Simulation summary

monoclinic Ga₂AlInAs₂Sb₂ in No. 8 by PBEsol -> cell volume per atom 27.0 Å3/atom
SrRh2O6 in P-31m, neutral Sr interstitial, 27-atom cell by r²SCAN -> DOS within ~0.4 eV of E$_F$ 0.453 states/eV per atom, near-E$_F$ spin polarization -48.43 %, total magnetization of the cell 9.988 μB, maximum site-projected spin moment 0.824 μB
Zr2TaGe2 in P4/mbm, (100) surface, 10.4 Å film by HSE06 -> DOS within ~0.2 eV of E$_F$ 0.567 states/eV per atom
monoclinic CaAlSiO$_4$F in No. 15 by PBEsol+U -> calculated max. energy gap near E$_F$ 5.391 eV, calculated gap between the highest occupied and lowest unoccupied levels 5.391 eV
monoclinic Co$_4$Si$_5$ in No. 11, manganese-on-cobalt substitution ($\mathrm{Mn_{Co}}$) (site 2 of 4), 1 in 16 by PBEsol -> DOS within ~0.4 eV of E$_F$ 0.451 states/eV per atom, near-E$_F$ spin polarization -4.90 %, total magnetization of the cell 0.996 μB, maximum site-projected spin moment 0.892 μB
(101) tetragonal W$_4$Rh$_5$Zn surface in No. 123, 8.2 Å film by r²SCAN -> average distance from each atom to its closest neighbor 2.603 Å, film thickness t from the outermost nuclear positions 7.468 Å, minimum interatomic distance 2.522 Å
rhombohedral TiSn$_3$S$_7$Se in No. 160 by HSE06 -> calculated max. energy gap near E$_F$ 1.216 eV, calculated gap between the highest occupied and lowest unoccupied levels 1.216 eV
monoclinic AlPS$_4$ in No. 12 by PET-OMat-S+D3(BJ) (machine-learned potential) -> min. optical phonon freq. at Γ (imag. as negative) 79.92 cm⁻¹
orthorhombic Pd$_4$Ni$_2$Ge$_2$Si in No. 38, gold-on-palladium substitution ($\mathrm{Au_{Pd}}$) (site 1 of 3), 1 in 16 by PBEsol -> ΔE$_{sub}$ 0.93 eV
monoclinic K$_2$MgGeS$_4$ in No. 5, silicon-on-germanium substitution ($\mathrm{Si_{Ge}}$), 1 in 4 by HSE06 -> calculated max. energy gap near E$_F$ 4.184 eV, calculated gap between the highest occupied and lowest unoccupied levels 4.184 eV
monoclinic Pd$_2$AlS$_3$ in No. 8 by PET-MAD-S 1.6 (machine-learned potential) -> G$_{Hill}$ 29.45 GPa, polycrystalline Young's modulus (Hill) 78.76 GPa, highest Γ-point phonon frequency of the simulation cell 467.0 cm⁻¹, Hill-averaged Poisson ratio 0.337, longitudinal sound velocity v$_l$ (polycrystalline) 4.956 km s⁻¹, polycrystalline transverse sound velocity 2.457 km s⁻¹
4H-Ag, arsenic at a substitutional site ($\mathrm{As_{Ag}}$) (site 2 of 2), 1 in 36 by PBEsol -> DOS within ~0.4 eV of E$_F$ 0.285 states/eV per atom
ZrNi$_2$Ga, slab cut parallel to the (110) plane, about 8 Å thick, with Al for the outermost Ga by HSE06 -> work function 3.85 eV
monoclinic SrWO$_4$ in No. 15, lead-on-strontium substitution ($\mathrm{Pb_{Sr}}$), 1 in 4 by PBEsol (remark: doubtful: it relaxed to a cell whose proportions differ from the given one's by over 8%) -> calculated max. energy gap near E$_F$ 3.942 eV, calculated gap between the highest occupied and lowest unoccupied levels 3.942 eV
(110) tetragonal V$_2$NiCu surface in No. 123, 8.8 Å film by r²SCAN -> surface energy γ 2.56 J/m2
triclinic Bi$_2$Te$_3$SeCl$_8$ in No. 1 by PET-OMat-S (machine-learned potential) (remark: doubtful: it includes the strain energy of another functional's geometry) -> ΔE$_f$ -0.81 eV/atom
(010) monoclinic Sr$_5$SnSe$_6$ surface in No. 12, 6.5 Å film by r²SCAN -> average distance from each atom to its closest neighbor 3.060 Å, film thickness t from the outermost nuclear positions 4.373 Å, minimum interatomic distance 3.025 Å
CuMnSeTe in Cm, neutral Se vacancy, 32-atom cell by HISS -> total magnetization of the cell 1.619 μB, maximum site-projected spin moment 4.603 μB
orthorhombic SrCuGe$_3$ in No. 42 by PBEsol -> DOS within ~0.4 eV of E$_F$ 0.242 states/eV per atom
monoclinic Pd$_7$Al$_3$ in No. 12 by MACE-MPA-0 (machine-learned potential) -> ΔE$_f$ -0.76 eV/atom
orthorhombic FeInGaO$_4$ in No. 74, neutral gallium vacancy ($\mathrm{V_{Ga}}$), 28-atom cell by r2SCAN+rVV10 -> DOS within ~0.4 eV of E$_F$ 0.198 states/eV per atom, near-E$_F$ spin polarization -99.08 %, total magnetization of the cell 19 μB, maximum site-projected spin moment 3.949 μB
tetragonal YAlSn$_2$ in No. 123, neutral aluminum-on-tin antisite ($\mathrm{Al_{Sn}}$), 32-atom cell by PBEsol -> DOS within ~0.4 eV of E$_F$ 0.477 states/eV per atom
La3Co2Sn7 in P2/m, Ni substituting for Co, 1 in 4 by optPBE-vdW -> ΔE$_{sub}$ -0.41 eV
(100) monoclinic Au$_2$CuSn$_3$ surface in No. 12, 19.5 Å film by HSE06 -> DOS within ~0.2 eV of E$_F$ 0.322 states/eV per atom